Calculated properties

Q: What does PBE0-D3(BJ)//ωB97X-D3(BJ) give for gaseous LaCp2(SH) (name: bis(cyclopentadienyl)(sulfanyl)lanthanum) (remark: not checked against measurements)?
A: The ionisation energy (vertical) is 8.00 eV, the adiabatic ionisation energy is 7.55 eV, the electron affinity (vertical) is 0.51 eV, the adiabatic electron affinity (AEA) is 0.63 eV and the negative-ion vertical detachment energy is 0.65 eV.

Q: What does r2SCAN+rVV10//rev-vdW-DF2 give for the reaction Cu(hfac)(vtms)(g) + 1/2 H2(g) → Cu(s) + Hhfac(g) + vtms(g) (Hhfac: hexafluoroacetylacetone (enol), hfac: hexafluoroacetylacetonate, vtms: vinyltrimethylsilane, SiC5H12) (remark: this method missed its lab check, putting depositions too far uphill)?
A: The ΔE_elec of reaction is 0.00 eV, the free energy of reaction, ΔGr, at 200 °C and a partial pressure of 1 bar for each gas is -0.51 eV, the free energy of reaction, ΔGr, at 300 °C and a partial pressure of 1 bar for each gas is -0.62 eV and the free energy of reaction, ΔGr, at 400 °C and a partial pressure of 1 bar for each gas is -0.73 eV.

Q: What does r2SCAN on PBEsol geometries give for randomly placed Sn atoms on Al sites in intermetallic CuAl2 [I4/mcm] (defect-to-lattice-site ratio 24.8:100, corresponding to 37% of the aluminum positions)?
A: The approx. Cu share of PDOS(EF) is 38 %, the approx. Al share of PDOS(EF) is 20 % and the approx. Sn share of PDOS(EF) is 42 %.

Q: What does r2SCAN+rVV10 give for the etch step *RuO3 + *O → RuO4(g) (the Ru is an adatom, and takes O from the terrace) on Ru(0001) with a terrace O density of 4.0 per nm² (in-plane supercell area: 1.01 nm2) (remark: other bonds change too)?
A: The zero-point correction to the reaction energy to the separated products is 0.02 eV.

Task: estimate the harmonic transition-state theory on r2SCAN+rVV10//rev-vdW-DF2 result for the reaction AlH3(N(CH3)3)* → AlH2(N(CH3)3)* + H* on Al-terminated Al3Ta(110) precovered with 7.2 Br per nm² (periodic surface cell of 1.4 square nanometres) (remark: the same calculation in rev-vdW-DF2 missed its lab check on clean surfaces' barriers; the layer has a lower arrangement that the search missed; the surface itself rearranges; may include a further rebuilding of the surface; may be too fast, as any rise to the separated fragments isn't counted).
Answer: log₁₀ of the reaction probability per gas-surface collision at 300 °C, without blocking by the layer -0.5

Q: What does PW6B95-D3(BJ) on a saddle from the learned potential OrbMol-v2 give for the homogeneous gas reaction in which RhH2Cl and AlH3 swap ligands to yield RhH3 and AlH2Cl (remark: not checked against measurements; DFT didn't confirm this saddle)?
A: The electronic energy change from the separated reactants to the transition structure on the singlet potential energy surface is -189.3 kJ mol⁻¹.

Task: estimate the HSE06 result for the Co(i) defect in bixbyite Sc2O3 (remark: a lower state may be missing; a charge may not be stable; a further charge may be stable; this method missed its lab check).
Answer: q_min (lowest stable charge state) -2 e

Task: estimate the RPBE//r2SCAN+rVV10 result for the ligand transfer F* + SiBr4 → Br* + SiFBr3, which hands Br to a top Hf atom (originally bonded to 5 F and 3 O) on F-terminated m-HfO2(-111) (18.3 F nm⁻²) (in-plane supercell area: 1.31 nm2) (remark: r2SCAN+rVV10 missed its lab check on barriers; a higher saddle may lie on the way; a lower path may exist; the starting site has a lower form; the surface is metastable, as it has a lower form).
Answer: intrinsic barrier from the adsorbed state 1.99 eV, ΔETS (relative to the separated reactants) 2.36 eV and activation energy of the reverse reaction, measured from the adsorbed products 0.50 eV

Q: What does binary-encounter-Bethe (BEB) theory on G0W0 levels//ωB97X-D3(BJ) give for gaseous IrF4 (name: iridium tetrafluoride) (remark: not checked against measurements)?
A: The maximum total electron-impact ionization cross section is 9.57 Å² and the electron kinetic energy at the ionisation cross-section peak (E_peak) is 110 eV.

Q: What does DD-PBE0 give for interstitial oxygen in amorphous gallium zinc oxide (Ga:Zn = 5:1) (where, in charge state 0, a peroxide bond joins an O lying 2.00 Å from Ga and 2.32 Å from Zn to an O lying 1.89 and 1.93 Å from two Ga atoms) (remark: a learned potential made the glass; not checked against measurements, and a related check on crystals missed; a single hole may be bound too weakly; one site in one model)?
A: The effective correlation energy U_eff is -0.41 eV.

Q: What does r2SCAN+rVV10//rev-vdW-DF2 give for the SiH3Cl* → SiH2Cl* + H* step on Ni/Si-terminated NiSi(111) carrying 1.9 preadsorbed N,N'-dimethylacetamidinate (Me-amd) ligands per nm² (1.54 nm² cell, Me-amd: N,N'-dimethylacetamidinate) (remark: the same calculation in rev-vdW-DF2 missed its lab check on clean surfaces' barriers; the layer rearranges into a higher form than its reference, and a lower one may exist; the search may have missed a lower arrangement of the layer; the barrier may be too low, as DFT didn't follow the whole path; getting through the layer probably has a higher barrier; the clean surface's cell may differ in width; the clean surface's value is doubtful; it binds differently on the clean surface)?
A: The change in transition-state energy from the clean surface, with both energies relative to the gas is -0.15 eV.

Task: estimate the HSE06 result for the B(N)–C(N) complex in h-BN (at the measured lattice, charge 0, spin 1/2, about C1 symmetry, nucleus: B with 2 N at 1.43 to 1.45 Å and 1 C at 1.54 Å, 2.56 Å from the atom with the most spin).
Answer: e²qQ/h for ¹¹B 3.96 MHz, ηQ 0.05, N↑ − N↓ in the atom's Voronoi cell 0.024 electrons, s-projected spin magnetization within the atom's PAW sphere 0.003 electrons and p-orbital spin population in the atom's PAW sphere 0.012 electrons